Simulation summary

| Compound | Symmetry | System | Functional | Remark | E_form [eV per atom] |
|---|---|---|---|---|---|
| Li5K7Sb4O16 | P2 | - | PBEsol | - | -1.65 |
| Nb4ScZrHf2 | Cmm2 | Cmm2-ordered, unlike-pair fraction 67% | HSE06 | doubtful: it includes the strain energy of another functional's geometry | 0.14 |